First-principles data

Calculations on W2TiB2 (P4/mbm) with PBEsol+DMFT yield a max. long-lived d moment (PM state) of 0.054 Bohr magnetons, a largest instantaneous d-shell magnetic moment of 1.552 Bohr magnetons and a quasiparticle mass renormalization of 1.045.
With PBEsol+DMFT, we obtain for PtPdTl (C2/m) a max. long-lived d moment (PM state) of 0.004 Bohr magnetons, a largest instantaneous d-shell magnetic moment of 0.696 Bohr magnetons and a quasiparticle mass renormalization of 1.016.